{"compound": "titanium nitride (TiN)", "space_group": "Fm-3m", "system": "ordered alloy formed by replacing 1 out of every 8 Ti atoms with Co, neutral Ti7CoN8 cell of symmetry Fm-3m, in tension along [100], other stresses relaxed", "method": "DFT (PBEsol)", "remark": "not checked against measurements; earlier instabilities weren't tested; the pure host has one before its peak", "theoretical tensile strength, taken at the first true-stress peak [GPa]": 30.7, "engineering strain at the peak of the tensile stress–strain curve [%]": 12.5, "change in ideal tensile strength relative to the pure host [%]": -13.7}
{"compound": "magnesium fluoride (MgF2)", "space_group": "P42/mnm", "system": "rutile-type structure, in tension along [100], other stresses relaxed", "method": "RPBE", "remark": "the same calculation in r2SCAN missed its lab check", "theoretical tensile strength, taken at the first true-stress peak [GPa]": 10.8}